When indium at the calcium position (8-fold site) in Ca4IrO6 (R-3c, #167) (1/16 substitution) is calculated with r2SCAN, the computed largest energy gap near the Fermi level is 1.598 eV and the computed HOMO-LUMO gap is 0.025 eV. When an atomically thin sheet of SnP2O6F2 (P-3, #147) (number of layers: 1) is calculated with r²SCAN+D3(BJ), the E_f is -2.43 eV atom⁻¹. When silicon at the gallium position (site 2 of 2) in Sc3In3Ga2N8 (P2/m, #10) (1/4 substitution) is calculated with PBEsol (remark: doubtful), the substitution energy E_sub is -0.06 eV. When bismuth at the copper position in L11 PtCu (R-3m, #166) (1/16 substitution) is calculated with PBEsol, the substitution energy E_sub is 0.88 eV.